Calculated properties

* Ca₂AuCuP₂ (P6̄m2), +1% (101̄0) biaxial strain, out-of-plane dimension fixed: SevenNet-0 (machine-learned potential) (remark: without LO-TO splitting) highest zone-center phonon frequency 298 cm-1